| formula | space group | theory | remark | magnetic moment [μB per atom] |
|---|---|---|---|---|
| monoclinic PtMoO5 | P2_1, no. 4 | r2SCAN+rVV10 | - | 0.00 |
| orthorhombic Ag2Nb2S5 | Pmm2, no. 25 | r2SCAN+rVV10 | - | 0.00 |
| rhombohedral InF3 | R-3c, no. 167 | r²SCAN | - | 0.00 |
| monoclinic La2Co2S5 | P2_1/c, no. 14 | r2SCAN+rVV10 | the magnetic order is undecided | 0.00 |
| cubic Hf3N4 | I-43d, no. 220 | r²SCAN | - | 0.00 |
| triclinic Si3B4 | P1, no. 1 | r²SCAN | - | 0.00 |
| cubic MgTi3O4 | Pm-3m, no. 221 | r2SCAN+U | - | 0.00 |
| monoclinic La2Co3O7 | P2_1, no. 4 | r²SCAN | the magnetic order is undecided | 0.00 |
| orthorhombic MgGe2Se5 | C222_1, no. 20 | r2SCAN+rVV10 | - | 0.00 |
| cubic Fe7Co8Sb | Pm-3m, no. 221 | r²SCAN | - | 2.22 |
| rhombohedral La5Rh3Se2 | R-3m, no. 166 | r²SCAN | - | 0.00 |
| tetragonal VCrC | P4/nmm, no. 129 | r²SCAN | - | 0.00 |